Calculated properties

When orthorhombic SnBrI [Pnma] is calculated with optB88-vdW (remark: doubtful), the electron effective mass is 0.44 electron masses. When tetragonal Hf5Fe4Al [P4/mmm] is calculated with HSE06, the density of states within about 0.2 eV of the Fermi level is 0.286 states/eV per atom and the largest spin moment on one atom is 1.664 μB. We ran HSE06 on hexagonal SrLa2Ag3Au3 [P-62m] and found that its density of states within about 0.2 eV of the Fermi level is 0.551 states/eV per atom. When tetragonal Fe2PtNiN [P4/mmm] (P = 10 GPa) is calculated with PBEsol, the bulk modulus is 289 GPa.